Ti2MoAu (P4/mmm), (110) surface, 11.3 Å film by r2SCAN -> mean nearest-neighbour distance 2.663 Å, film thickness measured between the outermost atomic centers 8.996 Å, shortest interatomic distance 2.589 Å